MoS<sub>4</sub>Ta (P-6m2, #187)
functional: rev-vdW-DF2
density ρ: 6.031 g/cm^3
average nearest-neighbor distance: 2.444 angstrom
lattice constant a: 3.246 angstrom
unit-cell parameter c: 12.23 angstrom
average of the 3 shortest interatomic distances from the S site: 2.444 angstrom

Y2Co8GaAl (Cmmm)
functional: r²SCAN
remark: doubtful: it includes the strain energy of another functional's geometry
formation enthalpy: -0.22 eV atom⁻¹

Hf<sub>2</sub>N<sub>4</sub>NbZr (Cmmm, #65), -1.5% strain applied along the [001] axis
functional: r²SCAN
longest center-to-vertex distance in the N coordination polyhedron: 2.268 angstrom
average transverse strain: 0.424 %

AlHO<sub>2</sub>, nanosheet
functional: GGA-PBE
z<sub>max</sub> − z<sub>min</sub> of the atomic positions: 0.001 angstrom
lattice constant a: 2.728 angstrom
length of lattice vector b: 4.822 angstrom
average of the 4 shortest interatomic distances from the Al site: 1.807 angstrom

N<sub>5</sub>Nb<sub>4</sub>Ta (P-6m2, #187)
functional: GGA-PBE
electronic density of states near the Fermi level (within about 0.2 eV): 0.097 states/eV per atom

Be5S4Se (I-4m2)
functional: GGA-PBEsol
Debye temperature from elastic constants: 633.6 K

CHf<sub>4</sub>P<sub>4</sub> (I4/mmm, #139), (001) biaxial strain, ε = -1.2%
functional: GGA-PBEsol
lattice constant a: 4.500 angstrom
unit-cell parameter c: 20.54 angstrom
density ρ: 6.788 g/cm^3
average nearest-neighbor distance: 2.416 angstrom
shortest center-to-vertex distance in the Hf coordination polyhedron: 2.250 angstrom
longest center-to-vertex distance in the Hf coordination polyhedron: 2.519 angstrom

Ta2VMn (P2/m), -2% biaxial strain in the (001) plane
functional: LDA
remark: doubtful
strain energy E<sub>s</sub>: 10.90 meV atom⁻¹

SnSi3CGe3 (Cm)
functional: GGA-PBE
remark: doubtful: it includes the strain energy of another functional's geometry
formation enthalpy: 0.19 eV atom⁻¹

C<sub>2</sub>Ge<sub>3</sub>Si (P3m1, #156), pressure: 2 GPa
functional: GFN1-xTB (tight binding)
average volume per atom: 15.9 Å³/atom

NbSiC2 (P3m1), +1.5% uniaxial strain along [1-100]
functional: GGA-PBE
electronic density of states near the Fermi level (within about 0.4 eV): 0.408 states/eV per atom

TiCl4 (P2/c), -0.8% biaxial strain in the (001) plane
functional: PBE+D3(BJ)
calculated direct gap E<sub>g</sub>,dir: 2.424 eV

Al<sub>3</sub>InO<sub>6</sub> (R-3, #148)
functional: GGA-PBEsol
Debye temperature from elastic constants: 721.6 K

GaMgO<sub>4</sub>Sc (Imma, #74)
functional: GGA-PBEsol
static k value: 12.8

TaWMo2P4 (Pmm2), -1.6% biaxial strain in the (001) plane
functional: PET-OMat-S (machine-learned potential)
average volume per atom: 14.6 Å³/atom

L12 Pt3Sn (Pm-3m)
functional: r²SCAN
lattice constant a: 4.030 angstrom
density ρ: 17.87 g/cm^3
average nearest-neighbor distance: 2.849 angstrom
shortest center-to-vertex distance in the Sn coordination polyhedron: 2.849 angstrom
longest center-to-vertex distance in the Sn coordination polyhedron: 2.849 angstrom
expt.: a = 3.998 Å (Cu3Au type (L1_2), from Sn-rich two-phase alloys, X-ray diffraction)